First-principles data

1. α-cristobalite SiO2(101) with OSiMe3 and OH coverages of 2.4 and 2.4 nm⁻², C atom (in CH2O; bonded to 2 H and O, and to C of the surface) of reacted HCHO (turned into C2H5O (with CH3 from the slab, on Si)), coverage 0.61 per nm²: r2SCAN+rVV10 (remark: one of several forms of this termination; other products may be lower) bond length d(C-H) 1.09 Å, bond length d(C-O) 1.43 Å, length of the C–C bond to the surface 1.51 Å, height above the topmost non-hydrogen atom of the adsorbate-free surface -1.3 Å
2. fluorinated monoclinic HfO2(-111) surface (18.3 F/nm²), C atom (bonded to 2 H and C, and to Hf of the surface) of intact adsorbed AlEt3, coverage 0.76 per nm²: r2SCAN+rVV10 (remark: the surface is metastable, as it has a lower form; partly dissociated, with a bond stretched by over 18%; a bond of the surface opens) bond length d(C-H) 1.10 Å, bond length d(C-C) 1.52 Å, C–Hf bond length to the surface 2.32 Å, height above the topmost non-hydrogen atom of the adsorbate-free surface 0.1 Å
3. pristine monoclinic ZrO2(-111), C atom (bonded to H, 2 C and Mg; one of 3 alike) of intact adsorbed MgCp2, coverage 0.75 per nm²: r2SCAN+rVV10 (remark: partly dissociated, with a bond stretched by over 18%) bond length d(C-H) 1.08 Å, shortest C–C bond 1.40 Å, upper end of the C–C bond-length range 1.43 Å, bond length d(C-Mg) 2.35 Å, height above the topmost non-hydrogen atom of the adsorbate-free surface 2.4 Å